r2SCAN run on Pt4CaSi2 (P4_2/mnm) finished: volume per atom = 16 A^3/atom
r²SCAN shifted to the HSE06 gap run on spinel Cu2GeO4 (I4_1/amd) finished: n∞ = 2.03, ε∞ = 4.13, RI at 589 nm = 2.10, Δn(λ → ∞) = 0.267, Δn(589 nm) = 0.316, νd = 20